Simulation summary

formula; symmetry; theory; remark; calculated energy band gap [eV]
Ni5CrO10B2; Pmc21, No. 26; HSE06; -; 1.0
TiHfTe3; P21/m, No. 11; HSE06; -; 0.0
CrBa3O6; Cmc21, No. 36; HSE06; -; 1.9
PdNd4O7; P-1, No. 2; HSE06; 4f levels left out; 2.7
WCaBa2N4; Pmmn, No. 59; HSE06; -; 2.3
NpAuTlTe3; P21/m, No. 11; HSE06; -; 0.0
Au3Sc; I4/mmm, No. 139; HSE06; -; 0.0
Pd2Hf; Cmcm, No. 63; r2SCAN; -; 0.0
CrZnCsSe3; P21/m, No. 11; HSE06; -; 1.6
CdZnF5; C2/c; HSE06; -; 0.5
VO2F; P212121, No. 19; HSE06; -; 3.5
clinopyroxene ZnSiO3; C2/c; GW (G₀W₀@r²SCAN); -; 6.6
CrBa2Te3; Pnma, No. 62; HSE06; -; 0.3
InCoF5; C2/c, No. 15; HSE06; -; 3.8
AlHg2RbSe4; I222, No. 23; HSE06; -; 2.0
Ti4V2O9; Cc; HSE06; -; 1.5